the gas-phase dissociative electron attachment e⁻ + AuMe(CNMe) → Au(CNMe)⁻ (as loosely held pieces) + CH3 (CNMe: methyl isocyanide) was studied in ωB97M-V//ωB97X-D3(BJ) (remark: not checked against measurements), where its thermochemical onset at 0 K equals 1.91 eV.

ion-pair production in the gas phase (e + AsO2F → AsOF⁺ + O⁻ + e) was studied in B2GP-PLYP-D3(BJ)//ωB97X-D3(BJ) (remark: not checked against measurements), where its thermochemical onset at 0 K equals 12.65 eV.

Within PBE0-D3(BJ)//ωB97X-D3(BJ), the gas-phase dissociative electron attachment e⁻ + PdCp(OH) → PdCp⁻ (rearranged) + OH (remark: not checked against measurements; a ground state's spin is unsure) is found to have a thermochemical onset at 0 K of 1.41 eV.

the gas-phase ion-pair formation e⁻ + SnMeF3 → SnMeF2⁺ + F⁻ + e⁻ was studied in PBE0-D3(BJ)//ωB97X-D3(BJ) (remark: not checked against measurements), where its thermochemical onset at 0 K equals 9.85 eV.

the gas-phase dissociative ionization e⁻ + CH2=CHCN → CH2CCN + H⁺ + 2 e⁻ (parent molecule: acrylonitrile) was studied in CCSD(T)//ωB97X-D3(BJ), where its thermochemical onset at 0 K equals 18.13 eV.

Within ωB97M-V//ωB97X-D3(BJ), dissociative ionization of gaseous InCl2(NiPr2) by electron impact to give InCl2, rearranged NiPr2⁺ and 2 outgoing electrons (remark: not checked against measurements) is found to have a thermochemical onset at 0 K of 7.55 eV.

the gas-phase dissociative ionization e⁻ + Fe(allyl)2 → Fe(allyl) + allyl⁺ + 2 e⁻ was studied in ωB97M-V//ωB97X-D3(BJ) (remark: not checked against measurements; a ground state's spin is unsure), where its thermochemical onset at 0 K equals 11.26 eV.

Within B2GP-PLYP-D3(BJ)//ωB97X-D3(BJ), the gas-phase dissociative electron attachment e⁻ + MoO2Cl(OEt) → MoO2(OEt)⁻ + Cl (remark: not checked against measurements) is found to have a thermochemical onset at 0 K of 2.73 eV.